Computed values

## NbV2Ga3F18 [P-1]
PBEsol results
remark: doubtful
cell volume per atom: 15.1 Å³/atom

## NbCu2 [P6/mmm, #191], (11-20) surface, 10.6 Å thick film
HSE06 results
near-Fermi-level density of states (DOS, window half-width ≈ 0.2 eV): 0.573 states/eV per atom

## In3Al3P5Sb [Cm], neutral P vacancy (site 4 of 5), 36-atom cell
r2SCAN results
remark: doubtful
net magnetic moment of the simulation cell (spin only): 0.250 μ_B
maximum site-projected spin moment: 0.027 μ_B

## PdNi2Sn4 [C2/m, #12], (1 1 0) surface, 11.6 Å thick film
r2SCAN+rVV10 results
remark: doubtful: it includes the strain energy of another functional's geometry
surface energy γ: 1.34 J/m^2

## Ti2W2Co3PtSi8 [C2/m]
r2SCAN results
near-Fermi-level density of states (DOS, window half-width ≈ 0.4 eV): 0.527 states/eV per atom

## Hf2Se3Te [Pm], Cl substituting for Se (site 2 of 3), 1 in 12
rVV10 results
substitution energy: -0.68 eV

## Zn3Ga2Ge3N8 [Cmm2, #35], Bi_Ge (site 2 of 2), 1/6 substitution
PBEsol results
near-Fermi-level density of states (DOS, window half-width ≈ 0.4 eV): 0.101 states/eV per atom

## SrCaInN [Cmcm, #63], Mg_Ca, 1/8 substitution
r2SCAN results
near-Fermi-level density of states (DOS, window half-width ≈ 0.4 eV): 0.269 states/eV per atom

## Nb2Pd9Zn [P4/mmm], neutral Nb vacancy, 24-atom cell, from the pure elements
BEEF-vdW results
remark: doubtful: it includes the strain energy of another functional's geometry
E_f: 2.06 eV

## ordered InSe0.875S0.125 [P3m1, #156], Va_In^× (site 2 of 8), 48-atom supercell, referenced to the pure elements
HSE06+D3(BJ) results
remark: doubtful: it includes the strain energy of another functional's geometry
E_f: 3.11 eV

## Hf2NbAl [Cmcm, #63], (0 1 0) surface, 9.9 Å thick film
PBEsol results
vacuum work function: 3.89 eV

## YSc2InN4 [Pmmm, #47], Ge_In, 1/4 substitution
LAK results
calculated largest energy gap near the Fermi level: 1.345 eV
calculated energy of the lowest unoccupied state relative to the highest occupied state: 0.000 eV